PBEsol gives HfIrO₆Sr₂ (space group C2/m) (remark: without LO-TO splitting) an ω_max(Γ) of 822 cm⁻¹.
SevenNet-l3i5 (machine-learned potential) gives AsO₆ScTi₂ (space group R3) (remark: without LO-TO splitting) an ω_max(Γ) of 628 cm⁻¹.
PBEsol gives Y3CuO (space group P4/mbm) (remark: without LO-TO splitting) an ω_max(Γ) of 389 cm⁻¹.
MACE-MPA-0 (machine-learned potential) gives ordered YAs₀.₅Sb₀.₅ (space group P3m1) (remark: without LO-TO splitting) an ω_max(Γ) of 201 cm⁻¹.
PBEsol predicts that SbGaS2Se (space group Cm) (remark: without LO-TO splitting) has an ω_max(Γ) of 349 cm⁻¹.
r2SCAN predicts that ordered MnFe₂Si₀.₅Ge₀.₅ (space group P4/mmm) (remark: doubtful: it relaxed to a cell whose proportions differ from the given one's by over 8%; without LO-TO splitting) has an ω_max(Γ) of 351 cm⁻¹.
MACE-MPA-0 (machine-learned potential) predicts that ordered Cd₀.₁₂₅Zn₀.₈₇₅ (space group Fm3̄m) (remark: without LO-TO splitting) has an ω_max(Γ) of 161 cm⁻¹.
PBEsol predicts that Au₂CuSnTe₄ (space group I4̄2m) (remark: without LO-TO splitting) has an ω_max(Γ) of 184 cm⁻¹.
PBEsol predicts that NiPd₄RuSi₃ (space group Amm2) (remark: without LO-TO splitting) has an ω_max(Γ) of 390 cm⁻¹.
PET-OMat-S (machine-learned potential) gives ordered GeS₀.₈Se₀.₂ (space group I4/m) (remark: without LO-TO splitting) an ω_max(Γ) of 202 cm⁻¹.
PET-OMat-S (machine-learned potential) gives Pt₅Ta₃ (space group Cmmm) (remark: without LO-TO splitting) an ω_max(Γ) of 172 cm⁻¹.
PBEsol predicts that CoRu₃Ti₃W (space group P4mm) (remark: without LO-TO splitting) has an ω_max(Γ) of 346 cm⁻¹.
r2SCAN predicts that alpha-NbO₂ (space group I4₁/a) (-0.5% biaxial strain parallel to (001)) (remark: without LO-TO splitting) has an ω_max(Γ) of 781 cm⁻¹.
PET-OMat-S (machine-learned potential) gives FeMo₂Te₄ (space group P1̄) (remark: without LO-TO splitting) an ω_max(Γ) of 295 cm⁻¹.
AM05 gives inverse perovskite InLa₃N (ε_biax = +4.5% in the (001) plane, all other strains zero) (remark: without LO-TO splitting) an ω_max(Γ) of 299 cm⁻¹.
Stillinger-Weber (force field) predicts that HgCd3Se2Te2 (space group R3m) (remark: without LO-TO splitting) has an ω_max(Γ) of 241 cm⁻¹.
SevenNet-0 (machine-learned potential) gives MnNi₂ (space group Cm) (remark: without LO-TO splitting) an ω_max(Γ) of 267 cm⁻¹.
PBEsol gives BaLa2Co (space group R-3m) (remark: without LO-TO splitting) an ω_max(Γ) of 150 cm⁻¹.
PET-OMat-S (machine-learned potential) predicts that Pd₉Re₂Zr (space group P4/mmm) (remark: without LO-TO splitting) has an ω_max(Γ) of 197 cm⁻¹.
rVV10 predicts that S₆Sn₂Ta (space group C2/m) (remark: without LO-TO splitting) has an ω_max(Γ) of 327 cm⁻¹.
PBEsol predicts that PtRu (space group P4/mmm) (under +3.38% shear between [001] and [100]) (remark: without LO-TO splitting) has an ω_max(Γ) of 220 cm⁻¹.
rev-vdW-DF2 gives C₂Li₂N₂OS (space group Pm) (remark: without LO-TO splitting) an ω_max(Γ) of 2242 cm⁻¹.
r2SCAN gives tetragonal CaO₃Ti (space group I4/mcm) (ε_[110] = +0.75%, uniaxial) (remark: without LO-TO splitting) an ω_max(Γ) of 841 cm⁻¹.
MEAM (force field) gives CoFe₅Ni (space group R3m) (remark: without LO-TO splitting) an ω_max(Γ) of 290 cm⁻¹.